Calculated properties

Calculations on FeCo4Al5 (space group P4/mmm, No. 123) with DFT-r2SCAN (remark: doubtful: it includes the strain energy of another functional's geometry) yield a formation energy of -0.5 eV/atom.
With DFT-HSE06, we obtain for Cu4HF3 (space group Pm-3m) a formation energy of -0.6 eV/atom.
With DFT-HSE06, we obtain for NaCa4Ta3O12 (space group Im-3m) a formation energy of -2.8 eV/atom.
Calculations on ordered Ge0.5Si2Sn0.5C2 (space group Cm, No. 8) with PET-MAD-S 1.6 (machine-learned potential) yield a formation energy of 0.2 eV/atom.
With DFT-r2SCAN, we obtain for PbZnSe2 (space group I-42d, No. 122) (remark: doubtful: it relaxed to a cell whose proportions differ from the given one's by over 8%) a formation energy of -0.6 eV/atom.
Calculations on MnPb4 (space group Fmmm, No. 69) with DFT-r2SCAN (remark: not the ground state) yield a formation energy of 0.1 eV/atom.
With BEEF-vdW, we obtain for Cu2AgIn4 (space group R-3m, No. 166) a formation energy of 0.0 eV/atom.
Calculations on NbRh (space group Pmma) with r2SCAN+SOC (remark: doubtful: it includes the strain energy of another functional's geometry) yield a formation energy of -0.4 eV/atom.
With rev-vdW-DF2, we obtain for Zr3S2Se2Te2 (space group P3m1, No. 156) a formation energy of -1.3 eV/atom.
Calculations on ZrPd2Co (space group P4/mmm, No. 123) with MACE-MPA-0 (machine-learned potential) yield a formation energy of -0.5 eV/atom.
With DFT-PBEsol, we obtain for La2Pd2In (space group P4/mbm) a formation energy of -0.8 eV/atom.
Calculations on SnPt2MoSe8 (space group P2/m, No. 10) with rev-vdW-DF2 yield a formation energy of -0.3 eV/atom.
Calculations on PtB (space group R-3m, No. 166) with r2SCAN-L (remark: doubtful: it includes the strain energy of another functional's geometry) yield a formation energy of -0.1 eV/atom.
With DFT (LDA), we obtain for Fe5Pt4Mn (space group P4/mmm) (remark: doubtful: it includes the strain energy of another functional's geometry) a formation energy of 0.0 eV/atom.
With DFT (LDA), we obtain for Sn2Ge3Se2Te3 (space group C2/m) (remark: doubtful: it includes the strain energy of another functional's geometry) a formation energy of -0.2 eV/atom.
Calculations on NbCu2Al (space group P4/mmm, No. 123) with RPA@r2SCAN yield a formation energy of -0.1 eV/atom.
Calculations on In4AlN3Sb2 (space group Cm, No. 8) with r2SCAN+SOC (remark: doubtful: it includes the strain energy of another functional's geometry) yield a formation energy of -0.1 eV/atom.
Calculations on ordered Zn0.5Hg0.5Se (space group P2_1/m, No. 11) with DFT (LDA) yield a formation energy of -0.3 eV/atom.
Calculations on Sn3SiC (space group Cm, No. 8) with SevenNet-l3i5 (machine-learned potential) yield a formation energy of 0.5 eV/atom.
With DFT-HSE06, we obtain for KBiF6 (space group R-3, No. 148) a formation energy of -2.2 eV/atom.
With DFT-r2SCAN, we obtain for Ba2CdAuZn4 (space group Pm, No. 6) a formation energy of -0.3 eV/atom.
Calculations on Mg2LaNbO6 (space group C2/m, No. 12) with DFT-HSE06 yield a formation energy of -2.9 eV/atom.
With DFT-HSE06, we obtain for BaReF6 (space group R-3, No. 148) (remark: doubtful: it includes the strain energy of another functional's geometry) a formation energy of -3.0 eV/atom.
Calculations on Hf3TaCu4 (space group P4/mmm, No. 123) with DFT-PBEsol yield a formation energy of 0.0 eV/atom.